First-principles data

With PBE-1/2, we obtain for CsLi3Hg2S4 [I-4m2] a difference between the minimum direct gap and the fundamental gap in PBE-1/2 of 0.00 eV.
With PBE-1/2, we obtain for ZnAl3TiN5 [P63mc, No. 186] a difference between the minimum direct gap and the fundamental gap in PBE-1/2 of 0.27 eV.